Simulation summary

At the hybrid DFT (HSE06) level, SnPb5Si2 (space group I-4, no. 82) shows an atomic volume of 34.4 Å^3/atom.
According to DFT (r2SCAN), PdNi2Al (space group P4/mmm, no. 123) has an atomic volume of 12.2 Å^3/atom.